{"formula": "wolframite-type MgWO4", "sg": "P2/c", "case": "Co_Mg defect, 1 out of 8", "xc": "DFT (PBEsol)", "total magnetic moment per cell [μB]": 3, "largest atomic spin magnetic moment [μB]": 2.482}